When Mo3Ni2Si10 (#139) (keeping the Co3Ni2Si10 lattice) is calculated with LAK, the density of states within about 0.4 eV of the Fermi energy is 0.495 states/eV per atom.

We ran LDA on Ta4Co7Cu (C2/m) (+1% biaxial strain in the (100) plane, other dimensions held) and found that its density of states within about 0.4 eV of the Fermi energy is 1.373 states/eV per atom.

We ran GGA-PBE on HgSb (Pbca) and found that its density of states within about 0.4 eV of the Fermi energy is 0.132 states/eV per atom.

When G-phase Ti6Ni16Ge7 (ε_biax = +3.6% in the (110) plane, all other strains zero) is calculated with GGA-PBEsol, the density of states within about 0.4 eV of the Fermi energy is 0.773 states/eV per atom, the strain energy per atom is 40.58 meV atom⁻¹ and the mean in-plane normal stress in the tension-positive convention is 13.30 GPa.

We ran PBE+rVV10L on TaNbN2 (P-6) and found that its density of states within about 0.4 eV of the Fermi energy is 0.124 states/eV per atom.

When Ta5NbN6 (Cm) (-2% uniaxial strain along [010]) is calculated with GGA-PBE (remark: doubtful), the density of states within about 0.4 eV of the Fermi energy is 0.113 states/eV per atom.

We ran GGA-PBE on Ti2MoAlC2 (#186) and found that its density of states within about 0.4 eV of the Fermi energy is 0.357 states/eV per atom.

We ran optB86b-vdW on cubic perovskite RbCuF3 and found that its density of states within about 0.4 eV of the Fermi energy is 0.352 states/eV per atom.

When Pt2Ni6GeSi3 (#6) is calculated with AM05 (remark: doubtful: the average over energy may be far from the value at the Fermi level itself, and can even change the other way), the density of states within about 0.4 eV of the Fermi energy is 0.378 states/eV per atom.

When K4Ga4SSe7 (#156) is calculated with LDA, the density of states within about 0.4 eV of the Fermi energy is 0.909 states/eV per atom.

We ran LDA on TiMoSe4 (#51) (P = 1 GPa) and found that its density of states within about 0.4 eV of the Fermi energy is 0.616 states/eV per atom.

We ran BLYP on Mo3P (#121) (uniaxially strained by +0.8% along [100]) and found that its density of states within about 0.4 eV of the Fermi energy is 0.707 states/eV per atom.